{"formula": "Sn₃GeSi₂", "sg": "Imm2, orthorhombic", "xc": "DFT (PBE)", "enthalpy of formation [eV atom⁻¹]": 0.1}
{"formula": "D03 Ta₃W", "sg": "Fm-3m, cubic", "xc": "rSCAN", "electronic DOS in a window of about ±0.4 eV centered on the Fermi energy [states/eV per atom]": 0.992, "mixing energy relative to Ta and W in the Im-3m structure [meV per atom]": -43.47}
{"formula": "InAlAsSb(11-20)", "sg": "P3m1, trigonal", "case": "8.6 Å film", "xc": "DFT (PBE)", "E_vac − E_CBM [eV]": 4.0}
{"formula": "Sn₃Si₅", "sg": "R3m, rhombohedral", "case": "neutral V_Si (site 5 of 5), 32-atom cell", "xc": "optB88-vdW", "electronic DOS in a window of about ±0.4 eV centered on the Fermi energy [states/eV per atom]": 0.165}
{"formula": "Ba2NiWO6", "sg": "Fm-3m", "xc": "PBEsol0", "largest local spin magnetic moment μ_spin [Bohr magnetons]": 1.735, "observed": "ordered moment = 2.3 μB (perovskite, for Ni, neutron diffraction)"}
{"formula": "MnS2", "sg": "Pa-3", "case": "(001) surface, 5.5 Å film", "xc": "DFT-LDA", "largest local spin magnetic moment μ_spin [Bohr magnetons]": 3.295}
{"formula": "CsHF₂", "case": "film with its surfaces parallel to the (100) planes, about 9 Å thick (on the ordered crystal's own axes)", "xc": "HSE06 hybrid DFT", "calculated minimum direct energy gap [eV]": 8.106}
{"formula": "SnS₂(001)", "sg": "Fd-3m, cubic", "case": "5.2 Å film", "xc": "revTPSS", "remark": "doubtful: it includes the strain energy of another functional's geometry", "specific surface energy [J m-2]": 0.3}
{"formula": "Mg2C2O3Se3", "sg": "C2", "case": "F substituting for O (3-fold site), 1 in 9", "xc": "DFT-LDA", "remark": "doubtful: it includes the strain energy of another functional's geometry", "substitutional energy [eV]": 1.9}
{"formula": "Ni₆CuInAu₄", "sg": "Pmm2, orthorhombic", "xc": "r2SCAN meta-GGA", "remark": "doubtful: it includes the strain energy of another functional's geometry", "enthalpy of formation [eV atom⁻¹]": 0.1}
{"formula": "InGaSb2", "sg": "Cm", "case": "(010) surface, 14.1 Å film", "xc": "r2SCAN meta-GGA", "calculated energy gap [eV]": 0.0, "observed": "bulk Ga0.5In0.5Sb (alloy, F-43m): band gap = 0.34 eV"}
{"formula": "K₂As₂SnS₆", "sg": "P-3, trigonal", "case": "neutral V_K, 33-atom cell, from the pure elements", "xc": "TPSS", "remark": "doubtful: it includes the strain energy of another functional's geometry", "formation enthalpy [eV]": 3.3}
{"formula": "HfSnGe2O8", "sg": "C2", "case": "neutral H interstitial, 24-atom cell", "xc": "r2SCAN meta-GGA", "largest host-atom relaxation distance [Å]": 0.265}
{"formula": "HfZrMo₂C₄", "sg": "C2/m, monoclinic", "xc": "PET-MAD-S 1.6 (machine-learned potential)", "Voigt–Reuss–Hill shear modulus [GPa]": 151.8, "Young's modulus E in the Hill approximation [GPa]": 380.4}
{"formula": "SnSi3Ge2N8", "sg": "Pm", "xc": "MACE-MPA-0+D3(BJ) (machine-learned potential)", "Voigt–Reuss–Hill shear modulus [GPa]": 75.62, "Young's modulus E in the Hill approximation [GPa]": 195.8, "highest zone-center phonon frequency of the computed cell [1/cm]": 965.0, "excess enthalpy over a mechanical mixture of P21/m Si₂GeN₄ and P21/m Sn₂GeN₄ [meV per atom]": 56.50, "Poisson's ratio ν_H in the Hill approximation": 0.295, "empirical Vickers hardness estimate [GPa]": 11.42}
{"formula": "ZrSiO4", "sg": "I41/amd", "case": "(110) surface, 4.7 Å film", "xc": "HSE06@PBE", "ionization potential [eV]": 9.0}